Relaxed structures from a DFT study of the As vacancy at the perfect screw dislocation in GaAs (F-43m)

They can include metastable forms and reference structures, such as a clean host or a free molecule. Learned potentials proposed many of the starting structures, and made any amorphous part.

The defect in the dipole's cell (As287Ga288, charge +1), relaxed in r2SCAN:
575
Lattice="21.2493 -19.6576 2.0034 20.655 19.6576 -2.0062 0 0 16.0337" pbc="T T T"
Ga 30.107 10.231 -0.971
As 13.843 9.346 -0.758
As 27.78 9.452 -0.757
Ga 13.838 6.889 -0.686
As 25.469 6.178 -0.57
Ga 16.158 10.174 -0.601
Ga 23.124 10.26 -0.569
As 16.157 12.631 -0.559
Ga 25.431 13.557 -0.59
As 18.51 6.124 -0.512
Ga 20.82 6.965 -0.494
As 20.811 9.42 -0.532
As 23.115 12.717 -0.503
Ga 18.467 13.472 -0.469
Ga 18.539 3.672 -0.371
As 18.446 15.928 -0.311
Ga 20.746 16.786 -0.284
Ga 40.729 0.406 0.034
As 20.657 19.235 -0.017
Ga 5.788 0.483 0.116
Ga 34.23 0.542 0.083
As 25.706 -3.65 0.372
Ga 14.121 -2.955 0.378
As 5.689 2.922 0.387
Ga 28.021 -2.814 0.496
Ga 36.039 3.655 0.452
Ga 29.906 0.69 0.586
As 33.685 2.838 0.643
Ga 8.005 3.694 0.619
As 11.852 -3.883 0.693
As 8.01 6.162 0.73
As 30.406 -6.94 0.827
Ga 11.81 -6.298 0.774
Ga 31.291 6.947 0.901
As 10.335 9.402 0.973
As 31.292 9.405 0.983
As 9.46 -6.972 1.123
Ga 10.331 6.937 1.055
Ga 32.713 -6.134 1.17
As 28.951 6.223 1.196
Ga 12.663 10.18 1.191
As 32.693 -3.59 1.253
As 12.726 2.784 1.323
Ga 28.96 3.797 1.262
Ga 26.616 10.276 1.287
As 15.017 6.091 1.364
Ga 24.302 6.997 1.44
As 17.325 9.377 1.421
As 24.296 9.453 1.418
As 26.616 12.738 1.365
Ga 14.986 13.446 1.431
Ga 7.04 -2.769 1.532
Ga 15.029 3.633 1.511
As 21.991 6.156 1.517
Ga 17.332 6.921 1.468
Ga 19.638 10.216 1.474
As 19.626 12.671 1.531
Ga 21.936 13.514 1.527
As 4.739 -3.641 1.592
Ga 35.063 -2.934 1.582
As 26.666 2.898 1.563
As 10.709 -0.569 1.659
As 19.71 2.852 1.669
Ga 22.011 3.701 1.652
As 21.901 15.967 1.692
Ga 12.943 0.368 1.912
Ga 26.632 0.431 1.864
As 17.501 -0.452 2.013
As 24.359 -0.399 1.957
Ga 2.282 0.439 2.012
Ga 19.793 0.405 1.954
As 35.001 -0.496 2.075
As 6.953 -0.334 2.1
Ga 37.32 0.39 2.081
As 20.009 -16.803 2.303
Ga 22.315 -15.951 2.313
As 22.198 -3.689 2.276
Ga 17.568 -2.903 2.266
Ga 24.498 -2.838 2.311
As 22.287 -13.497 2.446
As 19.925 -6.984 2.437
Ga 22.235 -6.142 2.438
As 15.268 -3.752 2.399
As 37.191 2.829 2.413
Ga 4.536 3.73 2.409
Ga 17.643 -12.729 2.498
Ga 24.599 -12.661 2.517
As 17.625 -10.275 2.544
As 24.595 -10.202 2.543
Ga 19.94 -9.439 2.491
Ga 15.279 -6.205 2.537
As 15.32 -13.553 2.601
As 26.911 -6.904 2.598
As 29.265 -3.631 2.614
Ga 10.61 -2.914 2.612
Ga 26.908 -9.362 2.674
As 9.175 3.011 2.721
Ga 12.966 -9.478 2.761
As 12.969 -7.029 2.774
Ga 29.241 -6.108 2.78
Ga 32.471 3.675 2.816
As 32.478 6.127 2.851
Ga 30.111 10.246 3.039
Ga 9.073 0.606 3.069
Ga 30.017 0.632 3.141
As 11.523 6.107 3.128
As 33.917 -7.014 3.179
Ga 8.288 -6.1 3.191
Ga 11.524 3.639 3.224
As 13.83 9.383 3.25
Ga 31.551 -2.907 3.349
As 30.119 3.045 3.275
Ga 13.84 6.919 3.323
Ga 27.78 7 3.259
As 27.785 9.456 3.259
As 8.313 -3.63 3.366
As 25.467 6.184 3.437
Ga 16.152 10.188 3.407
Ga 23.121 10.253 3.44
As 16.145 12.644 3.45
Ga 25.427 13.547 3.411
As 18.503 6.114 3.496
Ga 20.815 6.957 3.512
As 20.808 9.413 3.476
As 23.112 12.708 3.504
Ga 18.458 13.48 3.543
As 36.224 -3.756 3.584
As 16.216 2.811 3.575
Ga 18.527 3.658 3.638
Ga 25.485 3.732 3.556
Ga 38.532 -2.91 3.712
Ga 3.546 -2.834 3.657
As 23.183 2.889 3.672
As 18.428 15.935 3.704
Ga 20.73 16.79 3.731
As 27.877 -0.348 3.89
Ga 23.238 0.441 3.942
As 38.498 -0.461 4.018
As 3.382 -0.395 4.001
As 20.961 -0.422 3.977
Ga 16.261 0.372 3.956
Ga 40.78 0.407 4.034
As 20.647 19.237 4.027
As 13.934 -0.483 4.063
Ga 5.651 0.438 4.081
Ga 21.033 -2.87 4.25
Ga 33.923 0.414 4.155
As 23.482 -16.77 4.294
Ga 18.849 -15.985 4.344
As 18.735 -3.725 4.284
Ga 18.762 -6.178 4.435
As 25.687 -3.64 4.38
Ga 14.076 -2.927 4.384
As 31.709 -0.583 4.363
As 5.709 2.906 4.398
As 18.811 -13.532 4.482
As 25.763 -13.474 4.527
Ga 21.124 -12.692 4.461
As 21.109 -10.236 4.498
Ga 23.423 -9.398 4.531
As 16.454 -7.018 4.527
As 23.411 -6.94 4.468
Ga 27.991 -2.786 4.46
Ga 36.006 3.652 4.481
Ga 16.461 -9.47 4.567
Ga 25.724 -6.1 4.558
Ga 14.153 -12.749 4.658
Ga 28.076 -12.657 4.696
As 14.148 -10.302 4.718
As 28.076 -10.204 4.7
As 11.743 -3.663 4.678
As 33.696 2.815 4.688
Ga 7.997 3.831 4.679
As 30.411 -6.973 4.843
Ga 11.758 -6.147 4.774
As 7.987 6.252 4.753
Ga 30.402 -9.43 4.928
Ga 31.279 6.955 4.924
As 10.339 9.407 4.984
As 31.288 9.411 4.991
As 9.451 -6.948 5.138
Ga 10.334 6.95 5.062
Ga 32.761 -6.299 5.186
As 28.954 6.188 5.237
Ga 12.665 10.177 5.238
As 32.809 -3.882 5.251
Ga 26.605 10.283 5.293
As 12.719 2.735 5.363
Ga 28.928 3.737 5.368
As 15.011 6.076 5.368
As 17.322 9.377 5.426
As 24.293 9.448 5.426
As 26.602 12.736 5.375
Ga 7.058 -2.81 5.507
Ga 15.027 3.61 5.527
As 21.986 6.156 5.524
Ga 17.327 6.917 5.477
Ga 24.296 6.993 5.452
Ga 19.637 10.215 5.481
As 19.628 12.673 5.536
Ga 14.98 13.443 5.453
Ga 21.941 13.518 5.534
As 4.744 -3.658 5.593
Ga 35.075 -2.954 5.606
As 26.628 2.925 5.58
Ga 9.035 0.554 5.676
As 19.708 2.851 5.673
Ga 22.01 3.704 5.657
As 21.907 15.973 5.697
Ga 19.777 0.402 5.928
Ga 26.702 0.485 5.863
As 17.496 -0.46 5.959
As 35.145 -0.51 6.005
As 6.826 -0.39 6.033
As 24.41 -0.381 5.968
Ga 12.85 0.328 6.127
Ga 2.285 0.438 6.068
Ga 37.385 0.382 6.066
As 20.018 -16.805 6.313
Ga 22.319 -15.956 6.32
As 22.2 -3.683 6.29
Ga 17.558 -2.907 6.26
Ga 24.498 -2.824 6.325
Ga 22.237 -6.137 6.449
As 15.261 -3.759 6.38
As 37.202 2.816 6.413
Ga 4.533 3.728 6.393
As 22.291 -13.503 6.455
Ga 17.641 -12.724 6.511
Ga 24.602 -12.663 6.527
Ga 19.941 -9.434 6.503
As 19.927 -6.98 6.451
Ga 15.278 -6.211 6.533
As 15.325 -13.555 6.625
As 17.627 -10.271 6.559
As 24.589 -10.21 6.551
As 26.896 -6.933 6.598
As 29.22 -3.661 6.575
Ga 12.962 -9.475 6.739
Ga 26.907 -9.39 6.676
As 12.96 -7.023 6.722
As 9.169 2.868 6.654
Ga 29.214 -6.12 6.77
Ga 10.609 -3.016 6.826
Ga 32.421 3.657 6.82
As 31.64 -0.592 6.93
As 32.46 6.116 6.862
Ga 31.561 -3.025 7.137
As 10.695 -0.59 7.082
As 11.507 6.101 7.132
Ga 30.105 10.24 7.052
Ga 8.268 -6.108 7.211
Ga 11.479 3.638 7.201
As 33.915 -7.03 7.25
As 30.111 2.88 7.31
Ga 13.839 6.888 7.332
Ga 27.765 7.031 7.255
As 13.842 9.343 7.26
As 27.775 9.473 7.264
As 8.271 -3.652 7.405
As 25.462 6.186 7.448
Ga 16.155 10.18 7.419
Ga 23.126 10.259 7.449
Ga 25.432 13.553 7.427
As 18.512 6.124 7.505
Ga 20.823 6.963 7.524
As 20.812 9.419 7.486
As 16.15 12.638 7.462
As 23.116 12.715 7.514
As 36.216 -3.763 7.618
As 16.241 2.818 7.592
Ga 18.541 3.671 7.647
Ga 25.47 3.734 7.593
Ga 18.46 13.476 7.551
Ga 38.512 -2.907 7.734
Ga 3.558 -2.828 7.661
As 23.169 2.89 7.683
As 18.429 15.931 7.711
Ga 20.73 16.785 7.738
As 27.761 -0.393 7.928
Ga 33.79 0.32 7.919
Ga 23.208 0.44 7.925
As 3.48 -0.385 8.026
As 20.919 -0.419 7.977
Ga 16.429 0.382 7.961
As 20.638 19.232 8.022
As 14.187 -0.503 8.051
As 38.446 -0.463 8.063
Ga 40.727 0.402 8.069
Ga 5.785 0.481 8.139
As 23.477 -16.769 8.31
As 18.717 -3.72 8.29
Ga 21.016 -2.867 8.254
Ga 29.958 0.572 8.281
Ga 18.847 -15.985 8.353
Ga 18.751 -6.174 8.444
As 25.681 -3.66 8.381
Ga 14.123 -2.953 8.395
As 5.688 2.921 8.406
As 18.813 -13.535 8.489
As 25.765 -13.474 8.54
Ga 21.123 -12.695 8.467
As 21.108 -10.242 8.505
Ga 23.42 -9.404 8.54
As 16.44 -7.012 8.537
As 23.406 -6.95 8.477
Ga 27.986 -2.813 8.458
Ga 35.973 3.614 8.465
Ga 16.449 -9.468 8.577
Ga 25.717 -6.113 8.559
As 33.666 2.736 8.643
Ga 8.004 3.694 8.637
Ga 14.133 -12.738 8.666
Ga 28.072 -12.636 8.74
As 14.126 -10.278 8.726
As 28.074 -10.187 8.725
As 11.854 -3.88 8.71
As 8.009 6.16 8.747
As 30.398 -6.958 8.84
Ga 11.812 -6.295 8.792
Ga 30.406 -9.42 8.937
Ga 31.283 6.963 8.93
As 10.334 9.401 8.991
As 31.292 9.418 9.004
As 9.46 -6.965 9.14
Ga 10.329 6.938 9.074
Ga 32.705 -6.163 9.19
As 28.941 6.251 9.229
Ga 12.665 10.17 9.217
As 32.698 -3.692 9.258
As 12.727 2.785 9.342
Ga 28.948 3.829 9.299
Ga 26.617 10.279 9.315
As 15.018 6.092 9.383
As 17.326 9.378 9.437
As 24.297 9.455 9.438
As 26.618 12.74 9.386
Ga 7.04 -2.77 9.549
Ga 15.031 3.633 9.53
As 21.992 6.156 9.537
Ga 17.333 6.921 9.485
Ga 24.302 7 9.463
Ga 19.639 10.216 9.491
As 19.626 12.671 9.546
Ga 14.974 13.459 9.451
Ga 21.937 13.512 9.544
As 4.74 -3.645 9.609
Ga 35.015 -2.92 9.602
As 26.658 2.909 9.576
As 10.711 -0.567 9.675
As 19.71 2.852 9.69
Ga 22.012 3.701 9.675
As 21.899 15.965 9.707
Ga 12.946 0.369 9.93
Ga 26.588 0.443 9.879
As 17.502 -0.451 10.034
As 34.86 -0.489 9.985
As 24.326 -0.396 9.975
Ga 2.268 0.436 10.043
Ga 19.794 0.405 9.978
As 6.956 -0.335 10.119
Ga 37.182 0.369 10.057
As 20.008 -16.806 10.325
Ga 22.312 -15.953 10.333
As 22.186 -3.693 10.291
Ga 17.57 -2.902 10.286
Ga 24.481 -2.834 10.318
As 15.269 -3.75 10.418
As 37.161 2.811 10.418
Ga 4.534 3.729 10.428
As 22.285 -13.5 10.465
Ga 17.627 -12.741 10.514
Ga 24.596 -12.664 10.534
Ga 19.934 -9.444 10.508
As 19.92 -6.989 10.455
Ga 22.228 -6.145 10.454
As 15.31 -13.581 10.617
As 17.62 -10.284 10.562
As 24.59 -10.207 10.56
As 26.902 -6.913 10.608
Ga 15.281 -6.203 10.556
As 29.25 -3.638 10.563
Ga 10.612 -2.913 10.63
Ga 26.902 -9.367 10.688
As 9.176 3.012 10.738
Ga 12.967 -9.473 10.781
As 12.97 -7.025 10.793
Ga 29.225 -6.098 10.773
Ga 30.123 0.544 10.82
Ga 32.46 3.647 10.767
As 32.478 6.108 10.856
Ga 9.075 0.607 11.086
As 11.523 6.108 11.146
Ga 30.112 10.248 11.061
As 33.919 -7.034 11.194
Ga 8.29 -6.099 11.21
Ga 31.53 -2.798 11.223
As 30.133 2.96 11.226
Ga 11.525 3.64 11.242
Ga 13.841 6.917 11.344
Ga 27.787 7 11.292
As 13.832 9.381 11.273
As 27.787 9.458 11.29
As 8.315 -3.629 11.384
Ga 16.153 10.187 11.423
Ga 25.428 13.547 11.43
As 18.504 6.113 11.513
As 25.47 6.188 11.46
Ga 20.815 6.957 11.53
As 20.809 9.412 11.493
Ga 23.122 10.252 11.459
As 16.146 12.646 11.461
As 23.114 12.707 11.521
As 36.197 -3.738 11.605
As 16.217 2.811 11.594
Ga 25.491 3.734 11.567
Ga 18.459 13.483 11.558
Ga 38.503 -2.905 11.732
Ga 3.545 -2.837 11.673
As 23.189 2.889 11.696
Ga 18.528 3.657 11.658
As 18.426 15.94 11.712
Ga 20.729 16.79 11.744
As 27.923 -0.3 11.829
As 38.394 -0.455 12.019
As 3.384 -0.397 12.02
As 20.963 -0.422 12.006
Ga 16.263 0.372 11.977
Ga 23.241 0.44 11.97
As 20.631 19.239 12.027
As 13.936 -0.482 12.081
Ga 33.664 0.294 12.085
Ga 5.652 0.438 12.098
Ga 40.707 0.402 12.056
As 23.479 -16.772 12.314
As 18.738 -3.726 12.304
Ga 21.036 -2.87 12.27
Ga 27.956 -2.722 12.349
Ga 18.82 -15.998 12.356
As 25.68 -3.639 12.383
Ga 14.078 -2.926 12.403
As 31.48 -0.668 12.39
As 5.71 2.907 12.415
As 18.8 -13.543 12.497
As 25.762 -13.474 12.545
Ga 21.114 -12.698 12.477
As 21.105 -10.241 12.515
Ga 23.42 -9.4 12.547
As 16.454 -7.021 12.545
As 23.409 -6.942 12.484
Ga 18.762 -6.179 12.454
Ga 35.964 3.62 12.477
Ga 16.459 -9.474 12.583
Ga 25.723 -6.098 12.563
As 33.662 2.747 12.649
Ga 14.145 -12.758 12.665
Ga 28.076 -12.655 12.713
As 14.147 -10.309 12.733
As 28.076 -10.201 12.715
As 11.744 -3.662 12.697
Ga 7.999 3.832 12.697
As 30.409 -6.958 12.847
Ga 11.759 -6.146 12.793
As 7.989 6.256 12.77
Ga 30.401 -9.419 12.941
Ga 31.286 6.935 12.924
As 10.339 9.416 12.998
As 31.29 9.396 13.006
Ga 10.335 6.955 13.079
As 9.452 -6.947 13.158
Ga 32.763 -6.293 13.19
As 32.805 -3.854 13.172
As 28.975 6.13 13.248
Ga 28.972 3.651 13.322
Ga 12.664 10.184 13.257
Ga 26.606 10.284 13.316
As 12.719 2.734 13.38
As 15.012 6.074 13.387
As 17.324 9.375 13.441
As 24.293 9.447 13.447
As 26.601 12.736 13.396
Ga 7.06 -2.811 13.523
Ga 15.027 3.609 13.545
As 21.986 6.157 13.543
Ga 17.327 6.915 13.493
Ga 24.297 6.991 13.47
Ga 19.638 10.215 13.496
As 19.631 12.673 13.549
Ga 14.988 13.433 13.468
Ga 21.944 13.518 13.548
As 4.746 -3.658 13.609
As 26.65 2.92 13.59
Ga 35.055 -2.966 13.654
Ga 9.038 0.554 13.691
As 19.711 2.851 13.693
Ga 22.013 3.704 13.674
As 21.912 15.975 13.707
Ga 26.761 0.483 13.823
As 17.499 -0.46 13.98
As 34.968 -0.493 14.011
As 6.831 -0.39 14.048
As 24.455 -0.377 13.989
Ga 19.78 0.402 13.953
Ga 12.849 0.328 14.145
Ga 2.275 0.439 14.076
Ga 37.286 0.371 14.093
As 20 -16.807 14.324
Ga 22.308 -15.961 14.335
As 22.213 -3.68 14.31
Ga 17.56 -2.908 14.279
Ga 24.515 -2.817 14.339
As 15.262 -3.761 14.398
As 37.185 2.817 14.417
Ga 4.533 3.73 14.408
As 22.287 -13.505 14.47
Ga 17.627 -12.737 14.524
Ga 24.6 -12.662 14.543
Ga 19.937 -9.438 14.52
As 19.929 -6.981 14.469
Ga 15.277 -6.214 14.549
Ga 22.241 -6.136 14.467
As 15.311 -13.578 14.633
As 17.623 -10.28 14.575
As 24.592 -10.206 14.567
As 26.898 -6.922 14.612
As 29.166 -3.63 14.569
Ga 26.911 -9.386 14.691
As 12.96 -7.028 14.739
As 9.17 2.869 14.67
Ga 32.476 3.628 14.748
Ga 12.961 -9.482 14.752
Ga 29.221 -6.119 14.784
Ga 10.608 -3.016 14.843
As 32.467 6.094 14.869
Ga 31.514 -3.318 15.092
As 10.694 -0.591 15.099
As 11.508 6.102 15.147
Ga 8.268 -6.109 15.23
Ga 11.48 3.638 15.217
Ga 27.778 7.003 15.25
As 33.914 -7.013 15.263
As 30.187 2.799 15.303
As 8.271 -3.652 15.424
As 36.235 -3.767 15.632
As 16.24 2.817 15.608
Ga 25.484 3.724 15.601
Ga 3.562 -2.826 15.673
As 23.179 2.888 15.699
Ga 38.533 -2.906 15.751
As 27.853 -0.396 15.933
Ga 23.235 0.439 15.939
As 3.483 -0.382 16.029
As 20.939 -0.417 15.995
Ga 16.425 0.381 15.978
As 14.185 -0.505 16.068
As 38.438 -0.458 16.058
As 23.474 -16.767 16.323
As 18.724 -3.719 16.308
Ga 21.025 -2.866 16.272
Ga 18.841 -15.99 16.364
As 18.808 -13.537 16.502
Ga 21.121 -12.696 16.482
As 21.111 -10.24 16.521
As 23.415 -6.944 16.494
Ga 18.753 -6.174 16.46
As 25.767 -13.471 16.556
Ga 16.449 -9.47 16.591
Ga 23.425 -9.4 16.557
As 16.441 -7.014 16.553
Ga 25.729 -6.107 16.582
Ga 14.134 -12.745 16.67
As 14.126 -10.284 16.74
As 28.079 -10.178 16.742
Ga 28.075 -12.631 16.756
Ga 30.414 -9.414 16.955
